* amorphous mixed oxide of indium, gallium and zinc in the atomic proportions 3:1:2, Zn atom (bonded to 5 O; 3.56 Å from the defect) at an O vacancy holding one H (charge +1; as H on metal; the missing O was bonded to 3 In; nearest metals In at 2.0 Å, In at 2.0 Å, In at 2.2 Å, Ga at 3.5 Å and Zn at 3.7 Å): r2SCAN (remark: not checked against measurements; a learned potential made the glass; without the cell's charged background, about 0.2 eV higher per unit of positive charge; with the core hole its sign may differ) Zn 1s XPS binding energy shift (initial-state approximation) referenced to the mean of all Zn sites in the defect-free film -0.36 eV, Zn 1s BE shift (initial state only, same atom, defective minus pristine) 0.07 eV
* the reaction CH3C(C)CHCCH3* → CH3C(C)CHCCH2* + H* on Ru(0001): harmonic transition-state theory on optB88-vdW//rev-vdW-DF2 (remark: the same calculation in rev-vdW-DF2 missed its lab check on barriers) lg(k$_{fwd}$/s⁻¹) at 200 °C 9.9, lg(k$_{fwd}$/s⁻¹) at 300 °C 10.5, lg(k$_{fwd}$/s⁻¹) at 400 °C 10.9, base-10 logarithm of the per-site reverse rate constant in s⁻¹ at 300 °C and unit coverages 7.6
* reaction Rh(acac)(CO)2* + O* → Rh(CH3C(O)CHC(CH2)O)(CO)2* + OH* on Rh(111), acac: acetylacetonate: optB88-vdW//rev-vdW-DF2 (remark: this method puts whole depositions too far uphill) Δ$_r$E for separately adsorbed species -0.11 eV
* chlorine-covered 2×1 silicon (001) surface, band of the antisymmetric Si-Cl stretch of Cl bonded to Si (2 modes per cell) at the reacting site after the step SiCl2(g) + Cl* → SiCl3* (at a surface Ge atom next to Si), 2.4 nm² cell: rev-vdW-DF2 (remark: the product may have lower forms) intensity-weighted mean harmonic frequency 566 cm⁻¹
* abstraction NiCl$_2$(g) + CH$_3$(g) → NiCl(g) + CH$_3$Cl(g): transition-state theory with Eckart tunneling on r²SCAN-D4//ωB97X-D3(BJ) (remark: not checked against measurements; overstated, as the saddle lies below the reactants) log₁₀ of the second-order rate constant (cm³ molecule⁻¹ s⁻¹) in the infinite-pressure limit at 100 °C -18.8, log₁₀ of the second-order rate constant (cm³ molecule⁻¹ s⁻¹) in the infinite-pressure limit at 200 °C -16.8, log₁₀ of the second-order rate constant (cm³ molecule⁻¹ s⁻¹) in the infinite-pressure limit at 300 °C -15.5, log₁₀ of the second-order rate constant (cm³ molecule⁻¹ s⁻¹) in the infinite-pressure limit at 400 °C -14.6
* clean Cu(111) surface, reaction HfCl4 → HfCl3* + Cl* at a full inhibitor layer of ethanol (bound by EtOH → C2H5O* + ½ H2; 4.7 per nm²), 1.48 nm² cell, gas at 10 Pa: transition-state theory on r²SCAN+rVV10 (remark: not checked against measurements; from a constrained structure, not a true saddle; includes a rearrangement of the surface; the inhibitors move aside, over an unknown barrier; the top may be a constrained point on the way into the layer; with estimated vibrations) k$_B$ T² d ln k/dT for the reaction from the adsorbed state at 250 °C 0.33 eV, base-10 logarithm of the Arrhenius A factor for reaction from the adsorbed precursor state in s⁻¹ at 250 °C 14.0, log10 of the surface reaction rate constant relative to the adsorbed state, k in s⁻¹, T = 250 °C 10.8, log10 of the reverse rate constant in s⁻¹ at 250 °C -11.1, log10 of the probability of reaction per gas-surface collision at 250 °C -3.2
* a-In-Ga-O (cation ratio In:Ga = 1:1), In atom (neighbours O at 2.05, 2.05, 2.08 and 2.25 Å; nearest metal Ga at 3.03 Å; 1.97 Å from the defect) with the most spin in its sphere at an O vacancy (charge +1; the missing O was bonded to 3 In; nearest metals In at 2.0 Å, In at 2.0 Å, In at 2.4 Å, Ga at 3.2 Å and In at 3.5 Å): HSE06 on r²SCAN geometries (remark: a learned potential made the glass; this form is never the stable one in HSE06) site-projected s spin magnetisation (PAW sphere) 0.073 electrons, p contribution to the atom's net spin in its projector augmented-wave (PAW) sphere 0.051 electrons, local d spin magnetization in the PAW sphere 0.013 electrons
* reaction of adsorbed Si$_3$H$_8$ with adsorbed I to form adsorbed SiH$_3$SiH$_2$SiH$_2$ and adsorbed HI on the Si-terminated (10$\bar{1}$2) facet of NbSi$_2$: harmonic transition-state theory on optB88-vdW//rev-vdW-DF2 (remark: the same calculation in rev-vdW-DF2 missed its lab check on barriers; no saddle was found on the path) common logarithm of the rate constant of the forward reaction in s⁻¹ per site, at 200 °C and unit coverages 1.4, common logarithm of the rate constant of the forward reaction in s⁻¹ per site, at 300 °C and unit coverages 3.8, common logarithm of the rate constant of the forward reaction in s⁻¹ per site, at 400 °C and unit coverages 5.6, base-10 logarithm of the per-site reverse rate constant in s⁻¹ at 300 °C and unit coverages 10.7
* clean Co(0001) surface, Cl atom (bonded to 3 Co of the surface; one of 2 alike) of the adsorbed product of the step MoO2Cl* → MoO2* + Cl* (earlier: MoO2Cl2 dissociates at its bond to Cl), coverage 1.19 per nm²: PBEsol ΔSCF on r²SCAN+rVV10 geometries (remark: not checked against measurements; the product may have lower forms) chemical shift of the chlorine 2p3/2 binding energy relative to chlorine bonded to molybdenum in MoO$_2$Cl$_2$ vapour, corrected by adding the work function of the adsorbate-free surface -2.77 eV
* amorphous indium gallium zinc oxide (In:Ga:Zn = 3:2:1 in atomic ratio) with interstitial oxygen, at a site where it rests at charge 0 as a peroxide ion, with O bonded to In at 2.35 Å, In at 2.38 Å, In at 2.44 Å, and O bonded to In at 2.13 Å, In at 2.17 Å, In at 2.43 Å, Fermi level at the conduction band minimum, against ½O2: HSE06 (remark: a learned potential made the glass; not checked against measurements, and a related check on crystals missed; one site in one model) formation energy of the defect in the 0 charge state 1.20 eV, formation energy of the defect in the -2 charge state -0.88 eV
* bare NiAl(110), C atom (in CO; bonded to O, and to Ni of the surface) of reacted Ni(CO)4 (split into C3NiO3 (on Al and Ni) and CO (on Ni)), coverage 1.08 per nm²: r²SCAN ΔSCF on r²SCAN+rVV10 geometries (remark: its lab check passed, but had no case like this; other products may be lower) C 1s XPS peak position on a Fermi-referenced binding-energy scale calibrated with one measured line 286.19 eV
* Si–Ge oxidation by HO$_2$⁻(aq) in SiGe modeled as the Si(OH)$_3$-GeH$_3$ cluster, 3 further explicit waters, etchant at 1 mol/L, multistep oxidation: ωB97M-V/SMD//B3LYP-D4 (remark: this method missed its lab check; ωB97M-V's barriers for Ge and SiGe are far above those from measured etch rates) largest free energy barrier at 25 °C measured from the reactants or any preceding minimum 39.3 kJ mol⁻¹, per-bond log10 TST rate (rate in s⁻¹) for 1 M etchant at T = 25 °C 5.9, dilute-limit log k at 25 °C (k = second-order Eyring rate constant per bond in M⁻¹ s⁻¹) 9.2
* appearance of O⁺ from gaseous VOCl under electron impact (co-products: VCl + 2 e⁻): r²SCAN-D4//ωB97X-D3(BJ) (remark: not checked against measurements) thermochemical reaction threshold ΔE(0 K) 20.15 eV
* gaseous GaCl3(PH3), name: trichloro(phosphine)gallium: ωB97X-D3(BJ) ZPE 0.857 eV, lowest harmonic vibrational wavenumber 59 cm⁻¹, max. harmonic vib. freq. 2551 cm⁻¹
* O-site N dopant in amorphous InGaZnO (In/Ga/Zn = 2/1/3), at an O site originally bonded to Zn at 1.85 Å, Zn at 2.10 Å, In at 2.15 Å: HSE06 (relaxed in HSE06) (remark: a learned potential made the glass; not checked against measurements, and a related check on crystals missed; one site in one model) effective correlation energy U -0.49 eV
* bixbyite In$_2$O$_3$ [Ia$\bar{3}$, cubic], point defect Se$_\text{O}$, in its lowest form at each charge: HSE06 (remark: not checked against measurements) minimum principal component of the elastic dipole tensor for q = 0 (positive = expansive) 14.5 eV, P$_2$ (q = 0), elastic dipole tensor eigenvalue with P$_1$ ≤ P$_2$ ≤ P$_3$ (positive for expansion) 17.6 eV, largest principal value of the elastic dipole tensor in charge state 0 (positive for lattice expansion) 26.0 eV
* TaRhGe [Pnma], r2SCAN structure, axes b < a < c: r2SCAN G/A (ballistic) across (001) 0.109 ×10¹⁵ S/m², G/A (ballistic) across (100) 0.118 ×10¹⁵ S/m², G/A (ballistic) across (010) 0.130 ×10¹⁵ S/m², G/A (ballistic) across (110) 0.126 ×10¹⁵ S/m², G/A (ballistic) across (101) 0.110 ×10¹⁵ S/m², G/A (ballistic) across (011) 0.125 ×10¹⁵ S/m²
* AlH3 adsorbed on Ir(111): rev-vdW-DF2 (remark: this method missed its lab check on binding energies; a bond is so stretched that an adsorbate may be little more than its pieces) G$_{ads}$ (harmonic), 10 Pa, 200 °C -3.01 eV, G$_{ads}$ (harmonic), 10 Pa, 300 °C -2.77 eV, G$_{ads}$ (harmonic), 10 Pa, 400 °C -2.53 eV
* homogeneous gas reaction WO$_2$Cl$_2$ + NH$_3$ → W(NH$_2$O)(OH)Cl$_2$ (addition route): ωB97X-D3(BJ) atomic charge of W in the first reactant from Hirshfeld population analysis 0.78 e, r(H-N) for the reacting bond of reactant 2 1.01 angstrom, BO_Mayer(H–N) of the reacting bond in reactant 2 1.00
* amorphous InGaZnO$_4$ with a low mass density of 4.75 g cm⁻³, O atom (bonded to 1 In, 1 Ga and 1 Zn at 1.83 to 2.09 Å), defect-free, quenched sample 8: r2SCAN (remark: such values missed their lab check; a learned potential made the glass) ¹⁷O quadrupolar coupling constant C_Q -3.32 MHz, electric field gradient asymmetry parameter 0.83
* 6-atom W cluster on clean W$_2$N(001) in the tetragonal β-Mo$_2$N structure type, lowest heaped or upright form: PBEsol (remark: the surface is metastable, as it has a lower form) d$_{min}$(W-W) in the cluster 2.48 angstrom, nearest-neighbour distance to surface N 2.02 angstrom, q$_B$(cluster) 0.50 e, μ$_{spin}$(cluster), Hirshfeld 0.0 Bohr magnetons, adhesion energy of the cluster to the support, without cluster relaxation energy (positive = attractive) 21.43 eV
* abstraction MoO$_2$Cl$_2$(g) + SiCl$_3$(g) → MoO$_2$Cl(g) + SiCl$_4$(g): transition-state theory with Eckart tunneling on PW6B95-D3(BJ)//ωB97X-D3(BJ) (remark: not checked against measurements; overstated, as the saddle lies below the reactants) log₁₀ of the second-order rate constant (cm³ molecule⁻¹ s⁻¹) in the infinite-pressure limit at 100 °C -14.4, log₁₀ of the second-order rate constant (cm³ molecule⁻¹ s⁻¹) in the infinite-pressure limit at 200 °C -14.7, log₁₀ of the second-order rate constant (cm³ molecule⁻¹ s⁻¹) in the infinite-pressure limit at 300 °C -14.8, log₁₀ of the second-order rate constant (cm³ molecule⁻¹ s⁻¹) in the infinite-pressure limit at 400 °C -14.8
* PdIn [Pm-3m], (111) top surface, current in that plane and perpendicular to [10-1], single crystal with fully diffuse surfaces: r²SCAN + a Boltzmann size-effect model (remark: not checked against measurements; its bulk resistivity comes from a calculation that missed its lab check) thin-film resistivity at 295 K and 5 nm thickness 19.3 micro-ohm cm, thin-film resistivity at 295 K and 10 nm thickness 14.7 micro-ohm cm, thin-film resistivity at 295 K and 20 nm thickness 12.3 micro-ohm cm
* corundum (Al$_2$O$_3$), O$_\text{i}$-O$_\text{i}$, charge -2, atom: O with 1 O at 1.42 Å and 2 Al at 1.81 Å, part of the defect: PBEsol ΔSCF on r²SCAN geometries (remark: such values missed their lab check) E$_B$(O 1s) − E$_B$(O 1s, perfect crystal) 1.06 eV
* bare Mo(110), C atom (in C4H10AlO; bonded to 3 H and C; 3.7 Å above the adsorbate-free surface's top heavy atom) of reacted AlMe2(OiPr) (split into C4H10AlO (on Mo) and CH3 (on Mo)), coverage 0.89 per nm²: r²SCAN ΔSCF on r²SCAN+rVV10 geometries (remark: not checked against measurements; other products may be lower) core-level C 1s binding-energy shift (relative to C bonded to 3 H and C in gaseous AlMe2(OiPr), after adding the adsorbate-free surface's work function) -0.45 eV, initial-state part of the C 1s shift (relative to C bonded to 3 H and C in gaseous AlMe2(OiPr), after adding the adsorbate-free surface's work function) 1.53 eV, final-state (screening) part of the C 1s shift (relative to C bonded to 3 H and C in gaseous AlMe2(OiPr), after adding the adsorbate-free surface's work function) -1.98 eV
* ZrRu$_3$C [Pm$\bar{3}$m, cubic], r2SCAN structure: r²SCAN + Boltzmann transport with a constant mean free path (remark: not checked against measurements) transverse orbital magnetoresistance Δρ/ρ at Bλ = 100 T nm (averaged over three axes) 0.37 %, transverse orbital magnetoresistance Δρ/ρ at Bλ = 1000 T nm (averaged over three axes) 24 %, orbital magnetoresistance with field parallel to current (average of three axes, B times mean free path = 100 T nm) 0.027 %, orbital magnetoresistance with field parallel to current (average of three axes, B times mean free path = 1000 T nm) 0.87 %
* reaction HfCl$_3$(OSiH$_3$)⁺(g) → HfCl$_2$(OSiH$_3$)⁺(g) + Cl(g): ωB97M-V//ωB97X-D3(BJ) (remark: not checked against measurements) E$_{diss}$ at 0 K 1.70 eV
* gaseous GaMe(NMe2)2⁻, doublet, anion of: bis(dimethylamido)(methyl)gallium: ωB97X-D3(BJ) (remark: the ion is at best metastable) ZPE 5.371 eV
* 4H-SiC [P6$_3$mc, hexagonal], H$_\text{i}$-C$_\text{i}$, 4H polytype, charge -1, C1 symmetry, local vibrational mode: the 3rd highest of 7 found about its light atoms, an asymmetric C-C-Si stretch: r2SCAN (remark: further local modes may be missing) harmonic frequency 1352 cm⁻¹, harmonic vibrational wavenumber after ¹²C → ¹³C isotopic substitution of the defect's C 1323 cm⁻¹, harmonic LVM frequency ω with ¹³C instead of ¹²C at one neighbour 1.46 Å from the defect C atom 1333 cm⁻¹
* amorphous SiO$_2$ surface with an OH density of 4.1 nm⁻², etch step (*O)3Si(OH) + HI(g) → (*O)3SiI + H2O(g) (HI replacing OH), at a site where one Si atom starts bonded to O at 1.59, O at 1.61, O at 1.64, O at 1.65 Å, 1.45 nm² cell: transition-state theory on HSE06-D3(BJ)//r²SCAN+rVV10 (remark: r2SCAN+rVV10 missed its lab check on barriers; a lower path may exist; one patch of a glass that a learned potential made; one site of one small amorphous model; the surface is metastable, as it has a lower form) lg(r/s⁻¹) per free surface site at 25 °C, starting from the gas at a pressure of 1 Torr -19.3, lg(r/s⁻¹) per free surface site at 250 °C, starting from the gas at a pressure of 1 Torr -9.9, lg(r/s⁻¹) per free surface site at 600 °C, starting from the gas at a pressure of 1 Torr -4.8, log10 of the rate coefficient in s⁻¹ for crossing the activation barrier from the adsorbed state, 25 °C -15.6, log10 of the rate coefficient in s⁻¹ for crossing the activation barrier from the adsorbed state, 250 °C -3.4, log10 of the rate coefficient in s⁻¹ for crossing the activation barrier from the adsorbed state, 600 °C 3.2
* single gas-phase pair of neutral Co and Tc atoms, lowest electronic state found, spin-unrestricted: scalar-relativistic r²SCAN excess of α over β electrons at an interatomic distance of 0.6 Å 4, excess of α over β electrons at an interatomic distance of 0.7 Å 4, excess of α over β electrons at an interatomic distance of 0.8 Å 4, excess of α over β electrons at an interatomic distance of 0.9 Å 4, excess of α over β electrons at an interatomic distance of 1 Å 2, excess of α over β electrons at an interatomic distance of 1.1 Å 2
* H loss from adsorbed Mo(NH)F$_2$ to give MoNF$_2$* and H* on β-Mo$_2$N(001) with Mo/N termination: harmonic transition-state theory on RPBE//rev-vdW-DF2 (remark: the barrier may be too low, as DFT didn't follow the whole path) lg(k$_{fwd}$/s⁻¹) at 200 °C 0.7, lg(k$_{fwd}$/s⁻¹) at 300 °C 2.8, lg(k$_{fwd}$/s⁻¹) at 400 °C 4.3, base-10 logarithm of the per-site reverse rate constant in s⁻¹ at 300 °C and unit coverages 3.9